Computed values

- Ti4CN (space group I-4m2), (001) plane strained biaxially by +0.5%: PBEsol density of states within about 0.2 eV of the Fermi level 0.533 states/eV per atom, energy relative to the unstrained cell 0.885 meV/atom, mean in-plane stress, positive in tension 2.267 GPa
- Ba3Ti2SnO9 (space group Pmm2): PBE longest distance from Sn to its first shell of neighbours 2.121 Å
- Mn6WO12 (space group R-3): PBE+U largest spin moment on one atom 3.990 μB
- InAl2P2As (space group Imm2): PET-OMAD-S (machine-learned potential) formation energy -0.4 eV per atom
- rock-salt ZrN (space group Fm-3m), +2% uniaxial strain along [110]: PW91 density of states within about 0.2 eV of the Fermi level 0.336 states/eV per atom, mean Fermi velocity 10.01 10⁵ m/s, energy relative to the unstrained cell 4.471 meV/atom, uniaxial stress, positive in tension 6.303 GPa
- In2PAs (space group P-4m2), (001) plane strained biaxially by -1.5%: PET-OMAD-S (machine-learned potential) volume 26 Å³ per atom
- monoclinic ferroelectric SnPS3: r2SCAN+rVV10 hole mass (harmonic mean over directions) 0.738 m_e
- SnSiO4 (space group P21), +0.75% uniaxial strain parallel to [001]: PBE energy relative to the unstrained cell 0.119 meV/atom, uniaxial stress, positive in tension 0.220 GPa